Calculated properties

transition-state theory on ωB97M-V//r2SCAN+rVV10 gives H2 adsorbed on β-Si3N4(0001) with 6.0 OH and 6.0 NH per nm², carrying the product of O-H* + Ru(PhEt)(Et-chd) → O-Ru(PhEt)(Et-chd·H)* (surface cell area 1.50 nm², p = 10 Pa) (remark: not checked against measurements; the slab has a lower form) a log10 of the equilibrium fractional coverage by the intact molecule at 250 °C, ignoring reactions of -7.6.